{"formula": "a free-standing (011) film of 8 cation layers cut from polar orthorhombic (Pca21) HfO2", "case": "polar axis c, with 4 H2O taken up on each face per 37 Å² cell", "xc": "LDA on r2SCAN+rVV10 geometries", "remark": "the same calculation in r2SCAN+rVV10 missed its lab check; includes the effect of the field from its faces' net charge; rough, as the bare film leaves this phase", "[E(slab + n H2O) − E(bare slab) − n E(H2O)]/n [eV]": -1.421}
{"formula": "substrate-free Hf0.5Zr0.5O2 film with a thickness of 8 cation layers, cut parallel to the (001) plane of the polar Pca21 crystal", "case": "H2O coverage of 2 per 26 Å² on each side, polar axis along [001], Hf and Zr on alternating planes, faces identified by the as-cut polarization", "xc": "HSE06 on r2SCAN+rVV10 geometries", "remark": "the same calculation in r2SCAN+rVV10 missed its lab check; the film left that phase as it relaxed, and what it became depends on the search; rough, as the bare film leaves this phase", "[E(slab + n H2O) − E(bare slab) − n E(H2O)]/n [eV]": -1.369}
{"formula": "free-standing (111) slab of cubic (Fm-3m) ZrO2 with 5 cation layers", "case": "with 4 adsorbed H2O per face in a 45 Å² surface unit cell", "xc": "r2SCAN on r2SCAN+rVV10 geometries", "remark": "the same calculation in r2SCAN+rVV10 missed its lab check; the film left that phase as it relaxed, and what it became depends on the search; the bare film was held to its symmetry", "[E(slab + n H2O) − E(bare slab) − n E(H2O)]/n [eV]": -1.172}